{"compound": "bare Ni(111)", "system": "ordered monolayer of the thiol C18H38S (R-SH → RS* + ½ H2, R = octadecyl), 3.85 molecules per nm², 1 per cell", "method": "rev-vdW-DF2", "remark": "this kind of calculation missed its lab check; such tilts were far too large", "tilt angle of the tails relative to the surface normal [deg]": 48}